Simulation summary

PbSrTi2O6 in P4/mmm, under 6 GPa by PBEsol → electron effective mass 0.59 m₀
NaLaZr2O6 in P4/mmm by PBEsol → formation energy per atom -3.2 eV atom⁻¹
Ca4Cu8PbGeAs6 in I-42m by r2SCAN → N(E) within ~0.4 eV of EF 0.265 states/eV per atom
Nb5VCoCu in Pmm2 by HSE06 (remark: doubtful: it includes the strain energy of another functional's geometry) → formation energy per atom 0.1 eV atom⁻¹